According to r2SCAN+SOC, neutral v_{Pd} (site 3 of 3) in ordered LaPd₂Ga₁.₅Al₀.₅ (P4̄m2) (30-atom cell) has a DOS within ~0.4 eV of EF of 0.656 states/eV per atom. According to DFT-r2SCAN, Cd_{Al} (12-fold site) in CaRhAl₅ (P4/mmm) (1 in 20) has a substitution energy E_sub of 0.3 eV. At the vdW-DF-C09 level, Rh₄Sn₃Sb (Pm) shows a DOS within ~0.4 eV of EF of 0.436 states/eV per atom. At the DFT-r2SCAN level, La substituting for Eu (site 1 of 2) in Eu2GeSe4 (P21) (1 in 8) shows a DOS within ~0.4 eV of EF of 1.666 states/eV per atom, a spin polarisation near the Fermi level of 98.18 %, a total magnetic moment per cell of 48 μ_B and a maximum site-projected spin moment of 6.903 μ_B. According to DFT-PBEsol, La₂NiGa₁₀ (I4/mmm) has a DOS within ~0.4 eV of EF of 0.249 states/eV per atom. According to GAM, P_{O} in ScOF (P4₁2₁2) (1 in 16) has a total magnetic moment per cell of 1 μ_B and a maximum site-projected spin moment of 0.373 μ_B. According to DFT (LDA), LaAg₂Si₂ (100) (I4/mmm) (8.5 Å film) has a work function φ of 4.1 eV. According to r2SCAN+D3(BJ)-ATM, neutral v_{Pd} in PdCu₄ (C2/m) (30-atom cell) has a DOS within ~0.4 eV of EF of 0.302 states/eV per atom.